Calculated properties

1. zinc selenate (I-4, no. 82): HSE theoretical electronic band gap 5.4 eV
2. rubidium gallium selenide RbGaSe₂ (I4/mcm, no. 140): HSE theoretical electronic band gap 3.2 eV
3. As₅O₂₅Ta₄V (P4/n, no. 85): r2SCAN+D4 theoretical electronic band gap 2.3 eV
4. stannic oxide (C2/m, no. 12): r2SCAN0 theoretical electronic band gap 4.4 eV [experiment: SnO2 (P42/mnm): band gap 3.54 eV]
5. lithium telluride Li₂Te₇ (P-3m1, no. 164): HSE theoretical electronic band gap 0.0 eV
6. dysprosium indium oxide DyIn₃O₆ (Pcca, no. 54): HSE (remark: 4f levels left out) theoretical electronic band gap 3.1 eV
7. LuPt5Si (P4/mmm): r²SCAN theoretical electronic band gap 0.0 eV
8. As₂Ca₃Cd₂Se₂ (Pnnm, no. 58): DD-RSH-CAM with spin-orbit coupling theoretical electronic band gap 1.7 eV
9. Al2Ge2O7 (C2/c): r²SCAN theoretical electronic band gap 4.2 eV
10. Cs3SbO3 (P213): HSE theoretical electronic band gap 4.2 eV
11. As₄CoO₃₂Pr₈V₃ (Cm, no. 8): HSE (remark: 4f levels left out) theoretical electronic band gap 2.8 eV
12. MgIn14TcO24 (P-1): HSE theoretical electronic band gap 2.3 eV
13. HoCu₄Ag intermetallic (F-43m, no. 216): r²SCAN (remark: 4f levels left out) theoretical electronic band gap 0.0 eV
14. O₅₆Sc₁₅Si₁₅SnY (R-3c, no. 167): HSE theoretical electronic band gap 5.7 eV
15. lutetium hafnate (Cm, no. 8), start: r²SCAN: GW (G0W0@r2SCAN) theoretical electronic band gap 5.9 eV
16. barium calcium telluride BaCa₄Te₅ (C2/m, no. 12): HSE theoretical electronic band gap 2.2 eV